Simulation summary

- rock-salt indium mononitride in Fm-3m, #225: r2SCAN+rVV10 relative energy vs. the wurtzite polymorph 138.6 meV atom⁻¹